Crystal  Case  Theory  Remark  Result
the reaction AlH(CH3)2* → AlH(CH3)* + CH3* on Al-terminated Al3Ta(110) precovered with 7.2 Br per nm²  1.4 nm² cell  rev-vdW-DF2  the layer has a lower arrangement that the search missed; the surface itself rearranges; counts from the reactant's rearranged layer; the top may be too high, as its layer is in a higher form than the reactant's; may include a further rebuilding of the surface  Al–C distance in the transition state, breaking bond 2.37 Å; modulus of the imaginary harmonic frequency of the transition structure on a rigid slab 71 cm⁻¹; net adsorbate charge at the transition state from Bader analysis 0.15 e; ZPE correction to E_a,fwd -0.05 eV
reaction of adsorbed Al(CH3) with adsorbed H to form adsorbed Al and adsorbed CH4 on Al-terminated NiAl(100)  -  rev-vdW-DF2  -  Al–C distance in the transition state, breaking bond 2.18 Å; carbon-hydrogen distance in the activated complex (bond being formed) 1.52 Å; modulus of the imaginary harmonic frequency of the transition structure on a rigid slab 1396 cm⁻¹; net adsorbate charge at the transition state from Bader analysis -0.35 e; ZPE correction to E_a,fwd -0.03 eV